First-principles data

When intermetallic LiBaPt$_3$Ga (space group No. 38) is calculated with r2SCAN, the theoretical density is 11.77 g/cc, the cohesive energy per atom is 4.65 eV atom⁻¹ and the Fermi-level density of states is 0.33 per eV per atom.